DFT results

- PbHgZn2Te2Se2 [P1]: MACE-MPA-0 (machine-learned potential) (remark: without LO-TO splitting) highest phonon wavenumber at q = 0 (without LO–TO splitting) 186 cm-1